First-principles data

## ThPa3Co4Sn4 (space group R3m)
r²SCAN results
remark: the magnetic order is undecided
magnetic moment: 0.06 μB/atom

## TbOBr (space group P4/nmm)
HSE results
remark: 4f levels left out
calculated band gap: 5.58 eV

## Tl4Al3Ge3O12Cl (space group P-43n)
DD-r2SCANH with spin-orbit coupling results
calculated band gap: 5.93 eV

## NaInS2 (space group Pmc21)
r²SCAN results
magnetic moment: 0.00 μB/atom